Task: estimate the PBEsol+U+V (U and V by linear response) result for manganese sulphate (No. 31).
Answer: maximum local magnetic moment (PBEsol+U+V) 4.26 μ_B